Computed values

We ran PET-OMAD-S (machine-learned potential) on BeAl2SiN4 (space group I-42m) and found that its bulk modulus is 204 GPa. When Ba2CaTe3 (space group P-3m1) is calculated with LC-ωPBE, the calculated band gap is 6.80 eV. We ran PBEsol+DMFT on Ni3AgN (space group Pm-3m) and found that its largest lasting moment of a d shell in the paramagnet is 0.254 μB, its largest instantaneous moment of a d shell is 1.057 μB and its mass enhancement of the quasiparticles is 1.811. We ran SevenNet-l3i5 (machine-learned potential) on TiTaCu (space group P4/nmm) and found that its volume is 15.9 Å³ per atom. We ran GAM on Ba2Ta2Se2OF2 (space group I4/mmm) and found that its calculated band gap is 0.00 eV. When In2GaAl3P6 (space group P31m) is calculated with DFT-PBEsol, the volume is 21.9 Å³ per atom. When VFeSb (space group P63/mmc) (+3% uniaxial strain along [1-100], other dimensions held) is calculated with SevenNet-0 (machine-learned potential) (remark: doubtful: the cells may differ in a second way, such as a distortion that only some of them made, so their differences needn't come from the stated change), the energy relative to the unstrained cell is -5.575 meV/atom and the uniaxial stress, positive in tension is -1.332 GPa. When Rb5NaSOTe (space group P4mm) is calculated with DFT (LDA), the formation energy is -1.08 eV per atom. When NaRbTe (space group F-43m) is calculated with DFT-PBEsol, the formation energy is -0.87 eV per atom. We ran SevenNet-l3i5 (machine-learned potential) on HfZr2MoN4 (space group Pmmm) (remark: without LO-TO splitting) and found that its highest zone-center phonon is 519 cm⁻¹. We ran PET-OMAD-S (machine-learned potential) on BaAl2C2 (space group P-3m1) and found that its lowest optical phonon at the zone centre (negative if imaginary) is 94.39 cm⁻¹. When gallium niobate (GaNbO4) (space group F-43m) (+1.5% uniaxial strain along [110], other dimensions held) is calculated with N12, the static dielectric constant is 4.4. When CsGaNH (space group P3m1) is calculated with PET-OMat-S (machine-learned potential), the shear modulus (Hill average) is 41.42 GPa, the Young's modulus (Hill average) is 100.3 GPa, the elastic constant C11 is 145.9 GPa, the elastic constant C12 is 40.33 GPa, the elastic constant C13 is 15.39 GPa and the elastic constant C33 is 101.8 GPa. When NaRhS2 (space group P-3m1) is calculated with DFT-PBEsol, the elastic Debye temperature is 367.4 K. When Rb5AgSOTe (space group P4mm) is calculated with SevenNet-l3i5 (machine-learned potential) (remark: without LO-TO splitting), the highest zone-center phonon is 509 cm⁻¹. We ran PET-OMAD-S (machine-learned potential) on Ga3P2As (space group Pmm2) and found that its volume is 20.9 Å³ per atom.